1. α-cristobalite SiO2(101) with 4.9 single silanols per nm², etch step (*NH)SiF(CH3)2 + HF(g) → *NH2 + SiF2(CH3)2(g) (HF breaking the last Si-N back bond), 1.63 nm² cell: RPBE//r²SCAN+rVV10 (remark: not checked against measurements) adsorption energy ΔE$_{ads}$ of the unreacted species (more negative = more strongly bound) -0.12 eV, E(separated products) − E(separated reactants) -0.94 eV, final-state energy relative to the separated reactants (products still adsorbed) -0.84 eV, desorption energy E$_{des}$ of the volatile product -0.10 eV